Simulation summary

Q: What does HSE06 ΔSCF on r2SCAN+rVV10 geometries give for a Hf atom (bonded to 4 I, and to 2 F of the surface) of intact adsorbed HfI4 on fluorinated m-HfO2(-111) at a coverage of 18.3 F atoms nm⁻² (surface coverage 0.76 nm⁻²) (remark: its lab check passed, but had no case like this; the surface is metastable, as it has a lower form; its calibration, in a metal, may not carry over; at best metastable, as a reacted form is lower; a bond of the surface opens; less sure for a transition metal in a compound)?
A: The core-level Hf 4f7/2 binding energy (from the vacuum level of the adsorbate-free surface, calibrated to one measured line) is 23.10 eV.